Calculated properties

r²SCAN gives BiGeSbO₆ in #149 an effective mass of electrons of 0.45 mₑ.

r2SCAN+rVV10 gives KAcSiSe4 in P21 an effective mass of electrons of 0.82 mₑ.

r2SCAN+rVV10 gives KGeP in P63mc an effective mass of electrons of 0.33 mₑ.

r²SCAN predicts that BaPbSi₂O₆ in #63 has an effective mass of electrons of 0.89 mₑ.

r²SCAN gives LiCuHfSe₃ in #36 an effective mass of electrons of 0.64 mₑ.

r2SCAN+rVV10 gives RbFeSe₂ in #15 an effective mass of electrons of 4.55 mₑ.

r²SCAN gives La₄AuO₄I₃ in #38 an effective mass of electrons of 0.89 mₑ.

r²SCAN predicts that Li₈GeO₆ in #5 has an effective mass of electrons of 0.69 mₑ.

r²SCAN predicts that Cu₂ZnSnSe₃S in #1 has an effective mass of electrons of 0.08 mₑ.

r²SCAN gives BaBi2Nb2O9 in I4/mmm an effective mass of electrons of 0.47 mₑ.

r²SCAN predicts that Rb₂ZrO₃ (rubidium metazirconate) in #63 has an effective mass of electrons of 0.48 mₑ.

r2SCAN+rVV10 gives LuCuTe₂ in #11 an effective mass of electrons of 0.49 mₑ.

r2SCAN+D4 gives ZrNI (zirconium nitride iodide) in #166 an effective mass of electrons of 0.85 mₑ.

r²SCAN predicts that CsPb2Nb3O10 in P4/mmm has an effective mass of electrons of 0.47 mₑ.

r2SCAN+rVV10 gives GaSeBr in #62 an effective mass of electrons of 0.31 mₑ.

r2SCAN+rVV10 predicts that SnICl in Pnma has an effective mass of electrons of 0.51 mₑ.

r²SCAN predicts that RaSrHfSnO₆ in #47 has an effective mass of electrons of 0.36 mₑ.

r²SCAN predicts that anti-Ruddlesden-Popper Ca₄Sb₂O in #139 has an effective mass of electrons of 0.27 mₑ.

r2SCAN+rVV10 gives SnIBr (tin(II) bromide iodide) in #62 an effective mass of electrons of 0.51 mₑ.

r2SCAN+rVV10 predicts that Ag₂Cd₅In₄Se₁₂ in #4 has an effective mass of electrons of 0.12 mₑ.

r²SCAN gives CaZnAsH in #129 an effective mass of electrons of 0.27 mₑ.

r²SCAN predicts that tetragonal scheelite BiVO4 in I41/a has an effective mass of electrons of 1.36 mₑ.

r2SCAN+rVV10 gives Bi₂O₂ICl in #99 an effective mass of electrons of 0.39 mₑ.

r2SCAN+rVV10 predicts that LiCrTe₂ in #164 has an effective mass of electrons of 1.03 mₑ.